{"formula": "lithium aluminium chloride (LiAlCl4)", "case": "free-standing 2D crystal", "xc": "HSE", "ionization energy [eV]": 8.6}
{"formula": "zirconium(IV) selenide (ZrSe2)", "case": "free-standing 2D crystal, uniaxial Δa/a0 = -1.2%, with a the shortest lattice vector", "xc": "GGA-PBEsol", "ionization energy [eV]": 5.4}
{"formula": "hafnium(IV) selenide (HfSe2)", "case": "free-standing 2D crystal", "xc": "rVV10", "ionization energy [eV]": 5.7}
{"formula": "antimonyl bromide (SbOBr)", "case": "free-standing 2D crystal", "xc": "HSE", "ionization energy [eV]": 7.0}
{"formula": "ordered InTe0.5Se0.5", "case": "free-standing 2D crystal, -1% equibiaxial in-plane strain", "xc": "GGA-PBE", "remark": "doubtful", "ionization energy [eV]": 5.3}
{"formula": "SnGeS4", "case": "sheet", "xc": "GGA-PBE", "ionization energy [eV]": 6.5}
{"formula": "ScTeCl", "case": "free-standing 2D crystal, εxx = +2%, other strain components zero, x ∥ shortest lattice vector", "xc": "LDA", "ionization energy [eV]": 7.0}
{"formula": "BiSb3Te6", "case": "free-standing 2D crystal, +2% equibiaxial in-plane strain", "xc": "HSE06@PBE", "remark": "doubtful: the k-points may have missed a band edge, or a crossing of bands", "ionization energy [eV]": 5.3}
{"formula": "ordered In0.5Ga0.5Te", "case": "free-standing 2D crystal", "xc": "PBE0@PBE", "ionization energy [eV]": 6.1}
{"formula": "Bi2ScSbTe6", "case": "free-standing 2D crystal", "xc": "PW91", "remark": "doubtful", "ionization energy [eV]": 5.0}
{"formula": "ordered Hf0.5Zr0.5S2", "case": "free-standing 2D crystal, uniaxial Δa/a0 = +2.4%, with a the shortest lattice vector", "xc": "r²SCAN", "ionization energy [eV]": 6.8}
{"formula": "WAsBr", "case": "free-standing 2D crystal, +2% equibiaxial in-plane strain", "xc": "HSE06@PBE", "remark": "doubtful", "ionization energy [eV]": 6.0}
{"formula": "Ge4NH4I", "case": "free-standing 2D crystal", "xc": "GGA-PBEsol", "remark": "doubtful", "ionization energy [eV]": 4.6}
{"formula": "ordered In0.75Ga0.25Se", "case": "free-standing 2D crystal, +2% equibiaxial in-plane strain", "xc": "GGA-PBE", "remark": "doubtful", "ionization energy [eV]": 5.8}
{"formula": "WMoS4", "case": "sheet, +0.75% uniaxial strain along a shortest lattice vector", "xc": "HSE", "ionization energy [eV]": 6.3}
{"formula": "GeBi2Te4", "case": "sheet, +1% biaxial strain in its plane", "xc": "GGA-PBE", "remark": "doubtful", "ionization energy [eV]": 4.7}
{"formula": "H3OCl", "case": "free-standing 2D crystal", "xc": "HSE", "ionization energy [eV]": 8.9}
{"formula": "SnSSe", "case": "free-standing 2D crystal", "xc": "r²SCAN", "ionization energy [eV]": 6.5}
{"formula": "molybdic anhydride (MoO3)", "case": "free-standing 2D crystal", "xc": "LDA", "ionization energy [eV]": 8.8}
{"formula": "GeGaSbTe4", "case": "free-standing 2D crystal, +3.6% equibiaxial in-plane strain", "xc": "rSCAN", "remark": "doubtful", "ionization energy [eV]": 5.5}
{"formula": "ordered Sn0.5Ge0.5HfO3", "case": "free-standing 2D crystal, +1.5% equibiaxial in-plane strain", "xc": "GGA-PBEsol", "remark": "doubtful", "ionization energy [eV]": 5.8}
{"formula": "SnSb2Te4", "case": "free-standing 2D crystal, +1.5% equibiaxial in-plane strain", "xc": "r²SCAN", "ionization energy [eV]": 5.1}
{"formula": "ordered Sn0.5Ge0.5Sb2S4", "case": "free-standing 2D crystal", "xc": "HSE03", "ionization energy [eV]": 5.7}
{"formula": "BiSbSe3", "case": "free-standing 2D crystal", "xc": "r²SCAN", "remark": "doubtful", "ionization energy [eV]": 5.8}
{"formula": "HfPtS2Se2", "case": "free-standing 2D crystal", "xc": "r²SCAN", "ionization energy [eV]": 6.0}
{"formula": "PbO", "case": "sheet, +0.5% biaxial strain in its plane", "xc": "AM05", "ionization energy [eV]": 4.2}
{"formula": "ZrPtS3Se", "case": "sheet", "xc": "HSE03", "remark": "doubtful", "ionization energy [eV]": 6.5}
{"formula": "ordered Sn0.75Ge0.25S0.25Se1.75", "case": "free-standing 2D crystal, -1% equibiaxial in-plane strain", "xc": "SCAN", "remark": "doubtful", "ionization energy [eV]": 6.1}
{"formula": "ordered Zr0.5Ti0.5SSe", "case": "free-standing 2D crystal, +1% in-plane uniaxial strain perpendicular to the shortest lattice vector", "xc": "GGA-PBE", "ionization energy [eV]": 5.6}
{"formula": "Bi2Te2O", "case": "free-standing 2D crystal", "xc": "PBE+D3", "remark": "doubtful", "ionization energy [eV]": 4.9}
{"formula": "ordered Bi2S1.5Te1.5", "case": "free-standing 2D crystal, +0.8% equibiaxial in-plane strain", "xc": "GGA-PBEsol", "ionization energy [eV]": 5.5}
{"formula": "PtSSe", "case": "free-standing 2D crystal", "xc": "PW91", "remark": "doubtful", "ionization energy [eV]": 6.4}